crystal, space group, case, method, remark, ratio to the clean film's ballistic conductance (along the same crystal direction)
TaP (tantalum phosphide), No. 109, "free-standing (001) slab, 0.57 nm thick,, asymmetric slab of 4 atomic layers, ordered N adlayer (9 atoms/nm²) on the Ta-terminated top surface, 300 K, transport along the lower-conductivity in-plane <100> direction", PBEsol on rescaled r2SCAN geometries, not checked against measurements; for the clean film: functionals differ widely on its moments, 0.953
TaN (tantalum nitride), No. 187, "free-standing (0001) slab, 1.3 nm thick,, 9 atomic layers, Ta-terminated on both sides, ordered Cl adlayer of 6.7 atoms/nm² on the top surface, T = 300 K, transport along [1-100]", RPBE on rescaled r2SCAN geometries, not checked against measurements; a slightly lower magnetic state may exist; the adsorbed atoms are so close that they probably repel and overlap; for the clean film: functionals differ widely on its moments, 0.551
TiSi2, Fddd, "free-standing 1.24 nm thick (111) film, with a the shortest axis and c the longest, 20 atomic layers, both faces Si-terminated and cut 0.28 Å above the next Si layer, with 4.4 H atoms/nm² adsorbed in an ordered layer on the top face, 300 K, current along [10-1]", RPBE on rescaled r2SCAN geometries, not checked against measurements; for the clean film: partly reconstructed from the ideal cut, 0.897